Calculated properties

At the r2SCAN+rVV10 level, CsSnH (space group P2_1/m) shows a density of states effective mass of holes of 1.7 mₑ, an effective valence band density of states (300 K) of 5.5e+19 cm^-3 and an energy separation ΔE to the next valence band of 0.53 eV.
According to r2SCAN+rVV10, ZrBi2 (space group C2/m) has a ρλ along the worst axis of 50.2 ×10⁻¹⁶ Ω m².